First-principles data

formula & space group & case & method & remark & A_iso(³¹P) [MHz] & dipolar ³¹P hyperfine coupling T (A∥ = A_iso + 2T) [MHz] \\
\hline
4H-SiC & P63mc & P on Si's site next to Sc on Si's site, 4H polytype, charge +1, spin 1/2, on the quasi-cubic site of Si and the quasi-cubic site of Si, about C1 symmetry, nucleus: P with 4 C at 1.75 to 1.83 Å, part of the defect, 5.14 Å from the atom with the most spin & DD-PBE0 on HSE06 geometries & the isotropic part lacks core polarization & 1.95 & 0.31 \\
alpha-quartz GeO2 & P3121, trigonal & pair made of a phosphorus substitutional on germanium and an aluminum substitutional on germanium, charge +1, spin 1/2, about C1 symmetry, nucleus: P with 4 O at 1.52 to 1.55 Å, part of the defect, 4.12 Å from the atom with the most spin & r²SCAN on HSE06 geometries & HSE06, which gave the structure, may spread the hole too far; the isotropic part lacks core polarization & -0.85 & 0.35 \\
InP & - & pair made of an indium vacancy and a silicon substitutional on indium, charge -1, spin 1/2, about C1 symmetry, nucleus: P with 4 In at 2.56 to 2.60 Å, 4.05 Å from the atom with the most spin & PBEsol on HSE06 geometries & the isotropic part lacks core polarization; in a test radical the isotropic part was over 25% off the all-electron value & 32.4 & 16.7 \\
GaP & - & titanium substitutional on gallium, charge -1, spin 1, about Td symmetry, nucleus: P with 4 Ga at 2.35 to 2.36 Å, 5.97 Å from the atom with the most spin, mean of 12 alike & hybrid DFT (HSE06) & the isotropic part lacks core polarization & 3.04 & 0.39 \\